DFT results

We ran PET-OMat-S (machine-learned potential) on MoTa2V3C3 (No. 156) and found that its lowest optical phonon at the zone centre (negative if imaginary) is 49.69 cm⁻¹. We ran GFN1-xTB (tight binding) on ordered Si0.5Sn0.5 (No. 186) and found that its lowest optical phonon at the zone centre (negative if imaginary) is 26.38 cm⁻¹. We ran DFT-PBEsol on YZn2Si (No. 38) and found that its lowest optical phonon at the zone centre (negative if imaginary) is 81.62 cm⁻¹. When Ti2Ru2CN (Imm2) is calculated with PET-OMAD-S (machine-learned potential), the lowest optical phonon at the zone centre (negative if imaginary) is 107.3 cm⁻¹. When chalcopyrite CdGeAs2 (I-42d) (+1.5% uniaxial strain along [110]) is calculated with DFT-PBEsol, the lowest optical phonon at the zone centre (negative if imaginary) is 41.79 cm⁻¹. We ran DFT-PBEsol on Mg2EuAs2 (No. 164) (-1.5% biaxial strain in (0001), no Poisson relaxation) and found that its lowest optical phonon at the zone centre (negative if imaginary) is 110.0 cm⁻¹. When Mn2Co3Al (No. 65) (biaxially strained by +1.5% in the (100) plane) is calculated with DFT-PBEsol, the lowest optical phonon at the zone centre (negative if imaginary) is 146.3 cm⁻¹. When Ga3AlPBi3 (No. 25) (cell parameters taken from Ga3AlPSb3) is calculated with DFT-r2SCAN, the lowest optical phonon at the zone centre (negative if imaginary) is 22.93 cm⁻¹. We ran DFT-PBEsol on Ta3ZrW2 (No. 123) and found that its lowest optical phonon at the zone centre (negative if imaginary) is 63.93 cm⁻¹. We ran HSEsol on ZrMg2Ga (No. 139) and found that its lowest optical phonon at the zone centre (negative if imaginary) is 113.8 cm⁻¹. When Zr3STe3Se2 (No. 1) is calculated with rVV10, the lowest optical phonon at the zone centre (negative if imaginary) is 62.48 cm⁻¹. When Y2SiMoO8 (No. 82) is calculated with DFT-r2SCAN, the lowest optical phonon at the zone centre (negative if imaginary) is 91.41 cm⁻¹, the mean electronic relative permittivity is 4.299, the long-wavelength refractive index (mean over directions) is 2.073 and the birefringence (extraordinary less ordinary index) is -0.086.